Calculated properties

When [Ir(OH)6]3− in water (octahedral, S = 0) is calculated with ωB97M-V/SMD//B3LYP-D4 with no outer waters, the bond order between iridium and coordinated OH⁻ from Wiberg analysis is 0.41.